First-principles data

Crystal & Symmetry & System & Functional & Lowest frequency by PBEsol among the optical phonons at the zone's centre and the waves that double the cell [cm⁻¹] \\
\hline
CsAc$_{2}$CuS$_{4}$ & Cmcm, orthorhombic & element: Cu & PBEsol & 21 \\